We ran evGW0@r2SCAN on stannite ZnCu₂SiTe₄ ((110) in-plane biaxial strain of +3%, no out-of-plane cell relaxation) and found that its computed smallest direct gap is 0.654 eV. Measurements on unstrained ZnCu2SiTe4 (stannite, I-42m) find a band gap of 1.47 eV (300 K, direct).